DFT results

Within r²SCAN, Co1 Cu2 S4 Si1 [Pmn2_1, #31] is found to have an E above hull of 0.0 meV/atom, a cohesive energy of 4.19 eV atom⁻¹ and a mass density of 4.04 g/cm³. Experiment gives Co1 Cu2 S4 Si1 (tetragonal, I-42m) a density of 3.9764 g/cm³ (calculated from X-ray cell).